Simulation summary

Calculations on S substituting for O (site 2 of 3) in KInGe2O6 (C2/c) (1 in 24) with r²SCAN+D3(BJ)-ATM yield a substitution energy of 3.10 eV.
Calculations on lutetium on the niobium site (Lu_Nb) in wolframite-type InNbO4 (substitution level 1/4) with HSE06 yield a substitution energy of 4.06 eV.
Calculations on antimony on the tellurium site (Sb_Te) (site 1 of 5) in orthorhombic Hg1 Pb7 Te8 (Pmmm) (substitution level 1/16) with r²SCAN+rVV10 yield a substitution energy of 1.39 eV.
Calculations on fluorine on the oxygen site (F_O) (next to 2 Al, 1 Mg and 1 Zn) in rhombohedral ordered Mg0.5Zn0.5Al2O4 (R3m) (substitution level 1/16) with r2SCAN yield a substitution energy of 2.67 eV.